Q: What does DFT (r2SCAN) give for a (100)-oriented La₅Ti₂O₁₂ surface (C2/m) (4 O termination above 2 La)?
A: The vacuum work function is 6.04 eV.